Within PBEsol ΔSCF on HSE06 geometries, an O atom (bonded to 3 Hf at 2.17 to 2.24 Å and 1 La at 2.50 Å; 0.8 Å into the amorphous HfO2 from the interface) in a stack of La2O3 on HfO2 (both amorphous) (remark: atoms' shifts narrowly missed their lab check; one small model of the interface; includes this model's interface dipole) is found to have a core-level O 1s binding-energy shift (relative to the mean line inside the amorphous La2O3) of 1.20 eV, an initial-state part of the O 1s shift (relative to the mean line inside the amorphous La2O3) of 0.95 eV and a final-state (screening) part of the O 1s shift (relative to the mean line inside the amorphous La2O3) of 0.25 eV.